First-principles data

Compound; Space group; Case; Theory; Remark; Result
H3O⁺-assisted hydrolysis of B(OH)2–NHSiH3 (a cluster mimicking SiBN) at the B–N bond in water; -; 3 further explicit waters, etchant at 1 mol/L, associative path; DLPNO-CCSD(T)/CBS//B3LYP-D4 plus ωB97M-V/SMD solvation; this method missed its lab check; "ΔG_RC relative to isolated reactants (T = 25 °C) 35.1 kJ mol⁻¹; ΔG of TS1 for B-O bond formation at 25 °C with respect to the separate reactants 49.6 kJ mol⁻¹; G(first intermediate, adduct) − G(separated reactants) at 25 °C 22.5 kJ mol⁻¹; G(INT2, adduct) − G(separated reactants) at 25 °C 34.5 kJ mol⁻¹; Gibbs free energy of TS3 (B-N bond cleavage) relative to the separated reactants at 25 °C 46.7 kJ mol⁻¹; ΔG(separated reactants → product complex) at 25 °C -19.8 kJ mol⁻¹"
surface reaction cyclo[CH2CH2CH2CH2CH2](ads) → cyclo[CH2CH2CH2CH2CH](ads) + H(ads) on Ru(0001); -; -; harmonic transition-state theory on r²SCAN+rVV10//rev-vdW-DF2; the same calculation in rev-vdW-DF2 missed its lab check on barriers; "log10(k_f/s⁻¹) at 200 °C 7.0; log10(k_f/s⁻¹) at 300 °C 7.9; log10(k_f/s⁻¹) at 400 °C 8.6; base-10 logarithm of the per-site reverse rate constant in s⁻¹ at 300 °C and unit coverages 4.3; log10 γ at 300 °C, γ = reaction probability per gas-surface collision -1.3"
zinc oxide (ZnO); -; As_Zn defect, charge +1, no free-carrier scattering, 1e20 defects/cm³; HSE06 (partly with r²SCAN force constants) + T-matrix and Boltzmann transport; "the same calculation in r2SCAN missed its lab check on dopants that give free carriers; the defect's scattering is probably a little low"; "average phonon-defect scattering rate at 1.5 THz due to force-constant changes only 25 ns⁻¹; average phonon-defect scattering rate at 2 THz due to force-constant changes only 110 ns⁻¹; average phonon-defect scattering rate at 3 THz due to force-constant changes only 72 ns⁻¹; average phonon-defect scattering rate at 4 THz due to force-constant changes only 77 ns⁻¹"
gallium arsenide (GaAs); -; Mn_Ga defect; r²SCAN; -; "Bader charge of the Mn atom in charge state 0 0.93 e; Bader charge of the Mn atom in charge state -1 0.93 e"
chlorine incorporated in place of oxygen in a low-density amorphous InGaZnO4 network (mass density 5.24 g/cm³); -; at an O site originally bonded to Ga at 1.86 Å, Ga at 1.90 Å, Zn at 2.03 Å, Zn at 2.27 Å; r²SCAN; "a learned potential made the glass; not checked against measurements; one site in one model; the ion has left its site, so it's more like an interstitial near a neutral vacancy; a lower form of another sort isn't counted"; trap depth E_c − E_t (+1/-1) -0.34 eV
vanadium trialuminide (VAl3); I4/mmm; (101) slab, outer planes as cut: V/Al/Al/Al at depths of 0.0/0.9/1.7/2.6 Å, axes: 3.8 × 3.8 × 8.3 Å; r²SCAN+rVV10//rev-vdW-DF2; not checked against measurements; work function 3.74 eV
CsCl-type IrGa; Pm-3m; r2SCAN structure; LAK; -; v_F (Fermi-surface average) 9.14 ×10⁵ m/s
indium gallium oxide (amorphous, 1 In per 1 Ga); -; O atom (neighbours Ga at 1.89 Å (which has 4 O), Ga at 2.09 Å (5 O), In at 2.16 Å (6 O), In at 2.21 Å (5 O)), defect-free, quenched sample 3, 1 eV broadening, energy scale calibrated to ZnO's measured peak; LAK with a full core hole on r²SCAN geometries; "such values missed their lab check; a learned potential made the glass"; "O K-edge absorption onset at a cross section of 0.25 Mb 532.27 eV; E_centroid (O K-edge XAS, 528–548 eV) 538.74 eV; O K-edge NEXAFS peak position (1st of 4) 534.5 eV; energy of the 2nd of 4 maxima in the oxygen K-edge X-ray absorption spectrum 537.3 eV; position of the 3rd of 4 oxygen K-edge X-ray absorption peaks 539.9 eV; O K-edge NEXAFS peak position (4th of 4) 545.1 eV"